With HSE06, we obtain for an O vacancy in a stack of monoclinic HfO2(010) between W(110) electrodes (4.4 Å from the electrode's outer plane at interface 2, in the monoclinic HfO2, at a site bonded to 3 Hf, 9.4×10¹³ per cm²) (remark: one site in one model; only metastable here) an electrons donated by the defect to the electrode (Bader) of 0.50 and a shortest distance between Hf atoms across the vacancy of 3.59 Å.
Calculations on interstitial hydrogen in a monoclinic ZrO₂(010) stack between TiN(001) electrodes, enriched by 5.5 O per nm² (4.5 Å from the electrode's outer plane at interface 1, in the monoclinic ZrO2, 9.2×10¹³ per cm²) with HSE06 (remark: one site in one model) yield an electrons donated by the defect to the electrode (Bader) of 0.39, a distance from the H atom to its nearest bonded neighbour, O of 0.980 Å and a net Bader charge of the H atom of 0.63 e.
With PBEsol, we obtain for La_Si in the Mo(110)/a-SiO₂/Mo(110) stack with 1.8 excess O per nm² (3.9 Å from the electrode's outer plane at interface 1, in the amorphous SiO2, at a site bonded to 4 O, 8.9×10¹³ per cm²) (remark: one site in one model; the defect moves or rebonds away from this site) an electrons donated by the defect to the electrode (Bader) of -0.39 and a net Bader charge of the La atom of 2.12 e.
Calculations on an extra O atom at an interstitial site in a stack of monoclinic HfO₂(001) between TaC(001) electrodes (2.1 Å from the electrode's outer plane at interface 2, 7.5×10¹³ per cm²) with r2SCAN (remark: one site in one model) yield an electrons donated by the defect to the electrode (Bader) of -0.70, a distance from the O atom to its nearest bonded neighbour, Hf of 1.94 Å and a net Bader charge of the O atom of -1.32 e.
With HSE06, we obtain for oxygen vacancy in Pt(111)/amorphous Al₂O₃/Pt(111) capacitor stack (2.3 Å from the electrode's outer plane at interface 1, at a site bonded to 2 Al + 1 Pt, 9.9×10¹³ per cm²) (remark: one site in one model; only metastable here; run without spin) an electrons donated by the defect to the electrode (Bader) of 1.12.
Calculations on F on O's site in a stack of orthorhombic Hf0.5Zr0.5O2 between TiN(111) electrodes (1.1 Å from the electrode's outer plane at interface 1, at a site bonded to 3 Ti + 1 Zr, 6.3×10¹³ per cm²) with LAK (remark: one site in one model; includes another atom's leaving its site) yield an electrons donated by the defect to the electrode (Bader) of 1.17 and a net Bader charge of the F atom of -0.85 e.
Calculations on interstitial Cl in a metal/insulator/metal stack of amorphous SiO₂ between Ru(0001) electrodes, with 1.1 more O per nm² (1.9 Å from the electrode's outer plane at interface 1, 10.5×10¹³ per cm²) with r2SCAN (remark: one site in one model) yield an electrons donated by the defect to the electrode (Bader) of -0.47, a distance from the Cl atom to its nearest bonded neighbour, Ru of 2.47 Å and a net Bader charge of the Cl atom of -0.46 e.
With r2SCAN, we obtain for an O vacancy in a TaN(001)/monoclinic HfO₂(001)/TaN(001) stack (8.9 Å from the electrode's outer plane at interface 2, in the monoclinic HfO2, at a site bonded to 3 Hf, 7.5×10¹³ per cm²) (remark: one site in one model; unstable Bader basins) an electrons donated by the defect to the electrode (Bader) of 0.00.
Calculations on F_O in the TiN(001)/a-HfO₂/TiN(001) stack with 5.2 excess O per nm² (5.2 Å from the electrode's outer plane at interface 1, in the amorphous HfO2, at a site bonded to 3 Hf, 8.6×10¹³ per cm²) with r2SCAN (remark: one site in one model) yield an electrons donated by the defect to the electrode (Bader) of 0.45, a net Bader charge of the F atom of -0.81 e and a distance from the F atom to its nearest bonded neighbour, Hf of 2.15 Å.
With PBEsol, we obtain for hydrogen interstitial in an amorphous HfO₂ capacitor stack with Ru(0001) electrodes (1.1 Å from the electrode's outer plane at interface 1, 10.5×10¹³ per cm²) (remark: one site in one model) an electrons donated by the defect to the electrode (Bader) of -0.19 and a net Bader charge of the H atom of -0.21 e.
Calculations on substitutional La_Si in the a-SiO₂-based stack between TaN(001) electrodes, O excess 4.0 nm⁻² (3.7 Å from the electrode's outer plane at interface 1, in the amorphous SiO2, at a site bonded to 4 O, 8.0×10¹³ per cm²) with PBEsol (remark: one site in one model; includes another atom's leaving its site) yield an electrons donated by the defect to the electrode (Bader) of -0.35 and a net Bader charge of the La atom of 2.18 e.
Calculations on Mg_Al in the Mo(110)/a-Al₂O₃/Mo(110) stack with 6.2 excess O per nm² (2.5 Å from the electrode's outer plane at interface 1, at a site bonded to 5 O, 8.9×10¹³ per cm²) with HSE06 (remark: one site in one model) yield an electrons donated by the defect to the electrode (Bader) of -0.39 and a net Bader charge of the Mg atom of 1.74 e.